According to HSE06-D3(BJ)//r2SCAN+rVV10 with a CCSD(T) cluster correction, the etch step (*O)3Si(OSi(CH3)3) + HF(g) + H2O(g) → (*O)2SiF(OSi(CH3)3) + *OH + H2O(g) (HF breaking the Si-O back bond, with H2O as the proton's relay) on trimethylsilylated amorphous SiO2 (2.1 OSi(CH3)3 nm⁻², 2.1 OH nm⁻²) (at the Si that starts bonded to O at 1.59, O at 1.61, O at 1.65 and O at 1.65 Å, whose 1.61 Å bond breaks, 1.45 nm² cell) (remark: not checked against measurements; one patch of a glass that a learned potential made; one site of one small amorphous model) has a simultaneous adsorption energy of both reactant molecules (below zero when bound) of -0.98 eV, a reaction energy from separated reactants to separated products of -0.07 eV and an energy of the adsorbed products relative to the separated reactants of -0.47 eV.